Compound; System; Functional; Distance between the Mo-Mo neighbours that the load stretches most (at 0% strain) [Å]; Radius of the largest cavity at a strain of 0%, from its centre to the nearest nucleus [Å]
Re substituting for Mo at the Σ3 (111)[1-10] symmetric tilt grain boundary in bcc Mo; one Re atom per 0.17 nm² of GB area, tension normal to the GB at 0 K, lateral lattice parameters fixed, 30-site bicrystal, minimum width 4.5 Å, GB spacing 14 Å, strain relative to the length of the clean bicrystal; r2SCAN; 2.84; 2.1